Computed values

When ReSSe (R3m) is calculated with r2SCAN+D3(BJ), the calculated density is 8.755 g/cm³ and the mean nearest-neighbor separation is 2.425 angstrom. When cadmium indium aluminum oxide (CdInAlO4) (Imma) is calculated with MACE-MPA-0 (machine-learned potential), the average volume per atom is 12.5 Å³ per atom.